cubic Li3Bi: calculated and measured properties

### Lattice constant a
| source | value | notes |
|---|---|---|
| measured | 6.71 Å | DO_3 |
| measured | 6.708 Å | cubic |
| PBE | 6.715 Å | calculated |
| r2SCAN | 6.682 Å | calculated |
| PBEsol | 6.645 Å | calculated |

### Density
| source | value | notes |
|---|---|---|
| measured | 5.06 g/cm³ | Fm-3m |
| measured | 5.03 g/cm³ | cubic, X-ray |
| measured | 4.98 g/cm³ | cubic |
| r2SCAN | 5.07 g/cm³ | calculated |
| PBEsol | 5.201 g/cm³ | calculated |
| HSEsol | 5.24 g/cm³ | calculated |
| r²SCAN+rVV10 | 5.13 g/cm³ | calculated |
| PBE | 5.02 g/cm³ | calculated |
| HSE06 | 5.16 g/cm³ | calculated |

### Formation energy
| source | value | notes |
|---|---|---|
| measured | -224 kJ/mol, or -0.581 eV/atom | formation enthalpy, BiF3 type (D0_3), 298 K |
| MACE-MPA-0 (machine-learned potential) | -0.542 eV/atom | calculated |
| PBE+D3(BJ) | -0.589 eV/atom | calculated |
| r²SCAN+rVV10 | -0.62 eV/atom | calculated |
| PBEsol | -0.57 eV/atom | calculated |
| PET-OMat-S (machine-learned potential) | -0.529 eV/atom | calculated |
| PBE | -0.545 eV/atom | calculated |
| r2SCAN | -0.628 eV/atom | calculated |
| HSEsol | -0.647 eV/atom | calculated |
| HSE06 | -0.631 eV/atom | calculated |
| PET-MAD-S 1.6 (machine-learned potential) | -0.636 eV/atom | calculated |

### Band gap
| source | value | notes |
|---|---|---|
| measured | 0.7 eV | thermal gap |
| PBE0 | 1.23 eV | calculated |
| GW (G0W0 from LDA) | 0.91 eV | calculated |
| GW (G0W0 from r²SCAN) | 1.19 eV | calculated |
| GW (G0W0 from PBEsol) | 0.89 eV | calculated |
| PBEsol | 0.40 eV | calculated |
| GW (G0W0 from PBE) | 0.90 eV | calculated |
| HSE06@PBE | 0.82 eV | calculated |
| r2SCAN | 0.77 eV | calculated |
| HSE06+D3(BJ) | 0.81 eV | calculated |
| PBE | 0.38 eV | calculated |
| HSE06 | 0.81 eV | calculated |
| LDA | 0.45 eV | calculated |
| PBE+D3(BJ) | 0.36 eV | calculated |
| TASK | 1.64 eV | calculated |